Simulation summary

With ωB97M-V//ωB97X-D3(BJ), we obtain for gaseous RuMe3⁻ (anion of: trimethylruthenium) a spin degeneracy of the electronic ground state of 1.
With ωB97M-V//ωB97X-D3(BJ), we obtain for gaseous Fe(CO)3(NH3) (name: amminetricarbonyliron) a spin degeneracy of the electronic ground state of 3.
With ωB97M-V//ωB97X-D3(BJ), we obtain for gaseous RuCpMe(CO)⁺ (cation of: carbonyl(cyclopentadienyl)(methyl)ruthenium) a spin degeneracy of the electronic ground state of 2.
Calculations on gaseous PdCl2(tmeda) (tmeda: tetramethylethylenediamine) with ωB97M-V//PBE0-D3(BJ) yield a ground-spin-state multiplicity of 1.
Calculations on gaseous O2 with ωB97M-V//PBE0-D3(BJ) yield a spin multiplicity of the most stable electronic state of 3.
With ωB97M-V//ωB97X-D3(BJ), we obtain for gaseous MoMe(CO)2 (name: dicarbonyl(methyl)molybdenum) a spin degeneracy of the electronic ground state of 2.
With ωB97M-V//PBE0-D3(BJ), we obtain for gaseous TiMe3 a ground-spin-state multiplicity of 2.
Calculations on gaseous Ir(EtCp)⁺ (cation of: (ethylcyclopentadienyl)iridium) with ωB97M-V//ωB97X-D3(BJ) yield a spin degeneracy of the electronic ground state of 2.